First-principles data

Formula & Space group & Case & Method & Seebeck coefficient at 900 K (doping 1e+18 per cm³) [μV/K] & Seebeck coefficient at 900 K (doping 1e+19 per cm³) [μV/K] & Seebeck coefficient at 900 K (doping 1e+20 per cm³) [μV/K] & Seebeck coefficient at 900 K (doping 1e+21 per cm³) [μV/K] \\
\hline
BaSrLaBiO6 & P-1 & electrons & r2SCAN + spin-orbit coupling & -658 & -460 & -270 & -110 \\